Computed values

Task: estimate the HSE06 result for substitutional bromine on the oxygen site in β-BeO (1 in 32) (remark: doubtful: it includes the strain energy of another functional's geometry).
Answer: substitution energy 12.31 eV

Task: estimate the r²SCAN result for orthorhombic Sc-Mo-Al-In compound ScMo2AlIn3 (Fmm2).
Answer: bulk modulus 126 GPa

Task: estimate the PBEsol result for substitutional zirconium on the hafnium site (next to 6 N) in tetragonal Hf2Nb2CN3 (P4/mmm) (1 in 8).
Answer: substitution energy -0.11 eV

Task: estimate the r²SCAN result for monoclinic Ti2VTa2C5 (titanium vanadium tantalum carbide) (Cm).
Answer: volume 10.3 Å³/atom